{"compound": "monoclinic LiSnBr3(0 1 0)", "space_group": "P2_1/m", "system": "slab thickness = 6.5 Å", "method": "optB88-vdW", "remark": "doubtful: it includes the strain energy of another functional's geometry", "surface energy [J/m2]": 0.3}
{"compound": "FeCu2Al4", "space_group": "I4/mmm", "system": "(101) surface, 3.8 Å film", "method": "r²SCAN+rVV10", "work function [eV]": 4.5}
{"compound": "trigonal GePbC(11-20)", "space_group": "P-3m1", "system": "slab thickness = 5.8 Å", "method": "DFT (PBEsol)", "remark": "doubtful", "density of states within about 0.2 eV of the Fermi level [states/eV per atom]": 0.335}
{"compound": "rhombohedral RhPt4", "space_group": "R-3m", "method": "r2SCAN meta-GGA", "density of states within about 0.2 eV of the Fermi level [states/eV per atom]": 1.739}
{"compound": "monoclinic Mg2SnSiN4", "space_group": "P2_1", "system": "carbon substituting for nitrogen (site 4 of 4), 1 of 16 replaced", "method": "DFT (PBEsol)", "substitution energy [eV]": 3.8}
{"compound": "Ca4Bi4O8IBr3", "space_group": "Cm", "method": "TM", "calculated band gap [eV]": 3.2}
{"compound": "tetragonal V6MoRu", "space_group": "P4/mmm", "system": "manganese substituting for vanadium (site 1 of 3), 1 of 24 replaced", "method": "r2SCAN meta-GGA", "substitution energy [eV]": -0.2}
{"compound": "monoclinic Ge3As2P", "space_group": "C2/m", "method": "PBEsol+D3(BJ)", "remark": "doubtful", "mean electron effective mass [m_e]": 0.16}
{"compound": "hexagonal Ta3Nb2N5", "space_group": "P-6m2", "system": "carbon substituting for nitrogen (next to 6 Nb), with 20% carbon", "method": "r²SCAN+rVV10", "density of states within about 0.4 eV of the Fermi level [states/eV per atom]": 0.297}
{"compound": "tetragonal Ga4PAs3", "space_group": "P-4m2", "system": "neutral phosphorus on the arsenic site (site 2 of 2), 32-atom supercell, referenced to the pure elements", "method": "PET-OMat-S (machine-learned potential)", "formation energy [eV]": -0.1}
{"compound": "trigonal Cu4Ga3AlO8", "space_group": "P-3m1", "system": "nitrogen substituting for oxygen (site 1 of 4), with 12.5% nitrogen", "method": "r2SCAN meta-GGA", "lattice constant a [Å]": 2.940, "lattice constant c [Å]": 22.85, "mean distance from the doped site to its 4 nearest neighbours [Å]": 1.950, "change in volume per atom [%]": 0.479}
{"compound": "monoclinic Rh4NiZn(0 1 0)", "space_group": "C2/m", "system": "slab thickness = 3.9 Å", "method": "r2SCAN meta-GGA", "spin polarisation near the Fermi level [%]": -41.13, "largest spin moment on one atom [μB]": 1.106}
{"compound": "orthorhombic Cr3Pt3Au2", "space_group": "Cmmm", "method": "HSE06 hybrid DFT", "remark": "not the ground state", "calculated band gap [eV]": 0.0}
{"compound": "tetragonal Ti2NbSn", "space_group": "P4_2/mmc", "system": "hafnium substituting for niobium, 1 of 8 replaced", "method": "r2SCAN meta-GGA", "density of states within about 0.4 eV of the Fermi level [states/eV per atom]": 1.302}
{"compound": "monoclinic CuSn2GaO4", "space_group": "C2/m", "system": "sulfur substituting for oxygen (next to 1 Ga and 3 Sn), 1 of 16 replaced", "method": "DSH", "calculated widest gap near the Fermi level [eV]": 1.982, "calculated gap between filled and empty levels [eV]": 1.982}
{"compound": "tetragonal WRh8", "space_group": "I4/mmm", "method": "r²SCAN+D3(BJ)", "formation energy [eV/atom]": -0.2}